Computed values

HSE06 run on BaSc₂O₄ in C2/c finished: calculated VBM–CBM gap = 5.6 eV
r2SCAN+rVV10 run on SbBSeS₃ in P1̄ finished: calculated VBM–CBM gap = 1.1 eV
r²SCAN run on ScW₂N₅ in P2₁/c finished: calculated VBM–CBM gap = 1.7 eV
r²SCAN run on Mg3B2I12 in P-3 finished: calculated VBM–CBM gap = 3.0 eV